| formula | space group | case | functional | remark | result |
|---|---|---|---|---|---|
| bare Ru(0001) surface | - | band of the C-H stretch of CH bonded to two C and Co (5 modes per cell) at the reacting site after the step CoCp(CO)2 → Co(C5H5)(CO)* + CO*, cell area 1.0 nm² | r2SCAN+rVV10 | such values missed their lab check in r2SCAN+rVV10; the product may have lower forms | harmonic wavenumber of the band's lowest mode 3192 cm-1; harmonic wavenumber of the band's highest mode 3235 cm-1 |
| bare rutile SnO2(110) | - | etch step Br2(g) → Br (on 1 O) + Br (on 1 Sn) (Br2 breaking its Br-Br bond), 1.29 nm² cell | r2SCAN+rVV10 | not checked against measurements; sensitive to the slab's thickness | adsorption energy before reaction (negative if bound) -1.10 eV; reaction energy (from the separated reactants to the product) -1.25 eV |
| reaction of [Co(CH2N5)(H2O)5]²⁺ with CH2N5⁻ in water to give [Co(CH2N5)(CH3N5)(OH)(H2O)3]⁺ and H2O | - | ligand, in any protonation state: 5-aminotetrazolate | r2SCAN-D4/SMD//B3LYP-D4 with 12 explicit outer waters | the same calculation in ωB97M-V/SMD missed its lab check; the method's mean absolute error on like measurements is 2.9 log units; a ligand is largely a radical, so the oxidation state is only formal | log10 of the binding constant at 25 °C 16.0 |
| the gas-phase dissociation PtMe3(NH2)⁻ → PtMe2(NH2) + CH3⁻ | - | - | ωB97M-V//ωB97X-D3(BJ) | not checked against measurements | dissociation energy at 0 K 3.49 eV |
| w-aluminium nitride | - | B-Ge pair (B(Al)–Ge(Al)), charge +1, Cs symmetry, local vibrational mode: the highest of 2, mostly of atoms other than the defect's B, in a phonon gap | RPBE at r2SCAN's lattice | its lab check passed, but had no case like this | harmonic wavenumber 607 cm-1 |
| reaction Ni(dmap)2* → Ni(dmap)* + dmap* on Al/Ni-terminated NiAl(110) precovered with 1.8 dmap per nm² | - | 1.64 nm² cell, dmap: 1-dimethylamino-2-propoxide | harmonic transition-state theory on rev-vdW-DF2 | this method missed its lab check on clean surfaces' barriers; the layer rearranges into a higher form than its reference, and a lower one may exist; the search may have missed a lower arrangement of the layer; DFT didn't follow the whole path; may be too fast, as any rise to the separated fragments isn't counted | log10 of the forward rate constant in s⁻¹ (200 °C) 2.2; log10 of the forward rate constant in s⁻¹ (300 °C) 4.0; log10 of the forward rate constant in s⁻¹ (400 °C) 5.2 |
| gaseous Fe(acac)3⁺ | - | triplet, cation of: tris(acetylacetonato)iron | r2SCAN-D4//ωB97X-D3(BJ) | the quintet is spin-contaminated, so the true gap may differ much; a ground state's spin is unsure | electronic energy of the quintet relative to the triplet 0.95 eV |
| β-Ga2O3 | C2/m | Hf on Ga's site next to interstitial O, in its lowest form at each charge | DFT (r2SCAN) | not checked against measurements | lowest principal value of the elastic dipole (positive if it expands the crystal) (charge -1, Fermi level at the valence band top) 16.9 eV; middle principal value of the elastic dipole (positive if it expands the crystal) (charge -1, Fermi level at the valence band top) 22.9 eV; highest principal value of the elastic dipole (positive if it expands the crystal) (charge -1, Fermi level at the valence band top) 23.7 eV |
| the gas-phase oxidative addition Rh(C2H4)(acac) + HBr → RhH(C2H4)(acac)Br | - | acac: acetylacetonate | ωB97X-D3(BJ) | - | reaction entropy at 298 K and 1 bar -148.9 J/(mol K); zero-point contribution to the reaction enthalpy 11.7 kJ/mol |
| reaction Zr(N(CH3)2)3(Cp)* → Zr(N(CH3)2)2(Cp)* + N(CH3)2* on Al-terminated D023-ZrAl3(110) | - | - | RPBE//rev-vdW-DF2 | this method puts whole depositions too far uphill | reaction energy (each species adsorbed separately) -1.95 eV |
| gaseous AlCl(OiPr) | - | name: chloro(isopropoxo)aluminium | G0W0@ωB97X-D3(BJ)//ωB97X-D3(BJ) | not checked against measurements | binding energy of occupied level 1 (counted from the highest, with levels of like energy grouped) 8.7 eV; binding energy of occupied level 2 (counted from the highest, with levels of like energy grouped) 10.8 eV; binding energy of occupied level 3 (counted from the highest, with levels of like energy grouped) 12.1 eV; binding energy of occupied level 4 (counted from the highest, with levels of like energy grouped) 13.1 eV; binding energy of occupied level 5 (counted from the highest, with levels of like energy grouped) 13.6 eV; binding energy of occupied level 6 (counted from the highest, with levels of like energy grouped) 14.0 eV |
| clean TiN(100) surface after addition of 2.8 F/nm² | - | recoil ejection of TiF from the surface, 0.71 nm² cell, 0 K, one simulation of a 8.526 eV kick along the outward normal to the whole TiF unit, which is anchored by 5 Ti-N bonds and whose Ti sits 1.82 Å below the top atom | r2SCAN molecular dynamics | - | force pulling the TiF back (at 153.4 fs) 0.35 eV/Å |